| crystal | space group | case | theory | remark | result | measured |
|---|---|---|---|---|---|---|
| BaAuGa2(001) surface | Cmcm, No. 63 | 3.6 Å thick film | r²SCAN+SOC | doubtful: it includes the strain energy of another functional's geometry | surface energy γ 0.8 J m-2 | - |
| Hf3ZrS8 | - | Te replacing S (next to 2 Hf and 1 Zr) in a sheet, site fraction 1/24 | N12-SX | - | CBM depth below vacuum 4.8 eV | - |
| CaCoF4(101) surface | I41/a, No. 88 | 9.4 Å thick film | PBEsol | - | net magnetization 0.5 μB per atom | - |
| CdInSbS(11-20) surface | R3m, No. 160 | 8.8 Å thick film | r2SCAN | - | surface energy γ 0.3 J m-2 | - |
| Cs2OsO2F4(010) surface | C2/m, No. 12 | 6.3 Å thick film | r2SCAN | - | surface energy γ 0.3 J m-2 | - |
| clinopyroxene magnesium metagermanate | C2/c, No. 15 | B replacing Ge, with 12.5% boron | r2SCAN | - | total magnetization of the cell 1 μ_B; largest atomic spin magnetic moment 0.623 μ_B | - |
| LaAgCdP2 | P3m1 | neutral Cd-on-La antisite, 45-atom cell, from the pure elements | HSE06 | doubtful: it includes the strain energy of another functional's geometry | defect formation energy 5.1 eV | - |
| NbRu2NiAl2 | Amm2, No. 38 | - | r2SCAN | - | density of states N(E) averaged over approximately E_F ± 0.2 eV 0.601 states/eV per atom | - |
| BaZrP2 | R-3m | (11-20) surface, 9.8 Å film | r2SCAN | - | workfunction 3.3 eV | - |
| CsRbSr2Cl6 | Cmmm | - | HSEsol | - | calculated E_g 6.3 eV | - |
| Ca2BiO4 | Fd-3m, No. 227 | neutral vacant O site, 56-atom supercell | r2SCAN | - | density of states N(E) averaged over approximately E_F ± 0.4 eV 0.298 states/eV per atom | - |
| BaAu11Zn | C2/m, No. 12 | - | BLYP | - | density of states N(E) averaged over approximately E_F ± 0.4 eV 0.278 states/eV per atom | - |
| Mg2Cd3HgTe6 | P-4m2, No. 115 | neutral Mg self-interstitial, 24-atom supercell | rev-vdW-DF2 | - | calculated E_gap (HOMO-LUMO) 0.000 eV | - |
| Cd2Zn2Se3Te(11-20) surface | R3m, No. 160 | 4.2 Å thick film | r2SCAN | - | surface energy γ 0.3 J m-2 | - |
| InGe3 | I4/mmm, No. 139 | - | PBEsol | - | density of states N(E) averaged over approximately E_F ± 0.4 eV 0.497 states/eV per atom | - |
| GaGe2Bi(110) surface | I-42d, No. 122 | 8.5 Å thick film | TM | - | workfunction 4.3 eV | - |
| Cd2SSe | I-42d, No. 122 | - | r²SCAN+D4 | - | atomic volume 27 Å³/atom | - |
| Y2Hf3TiRh6 | I4mm, No. 107 | - | r2SCAN | - | calculated E_g 0.0 eV | - |
| Hf3ZrRh2(110) surface | P4/mmm, No. 123 | 6.9 Å thick film | HSE06 | - | calculated E_g 0.0 eV | - |
| SrScP | P4/nmm, No. 129 | B replacing P, site fraction 1/8 | HSE06 | - | density of states N(E) averaged over approximately E_F ± 0.4 eV 0.508 states/eV per atom | - |
| lead(II,IV) oxide | Pbam, No. 55 | Pd replacing Pb (site 1 of 2), site fraction 1/12 | DD-r²SCANH | - | calculated largest energy gap near the Fermi level 1.993 eV; calculated E_gap (HOMO-LUMO) 1.993 eV | undoped Pb3O4 (red lead, P42/mbc): band gap = 2.14 eV |
| SrCaRhGa | R3m, No. 160 | - | HSE06 | doubtful: it includes the strain energy of another functional's geometry | E_f -0.5 eV/atom | - |
| ZnNbF6(11-20) surface | P312, No. 149 | 12.5 Å thick film | HSEsol | - | workfunction 5.3 eV | - |
| YScAgCu | P4mm | (110) surface, 7.2 Å film | HSE06 | - | density of states N(E) averaged over approximately E_F ± 0.2 eV 0.648 states/eV per atom | - |